First-principles data

formula, symmetry, case, functional, remark, result
LaAgCuGe2, I-4m2, "(100) surface, 8.5 Å film", HSE, doubtful: it includes the strain energy of another functional's geometry, specific surface energy 1.3 J m-2
orthorhombic K₂PtSb₂, Cmcm, -, SCAN+rVV10, -, effective mass of electrons 0.18 mₑ
monoclinic YCu₃P₂, C2/m, -, r²SCAN, -, mean density of states in a window of roughly ±0.4 eV centred on EF 0.225 states/eV per atom
cubic WRu₂Zn (110), Fm3̄m, film thickness 6.4 Å, HSE, -, vacuum work function 4.8 eV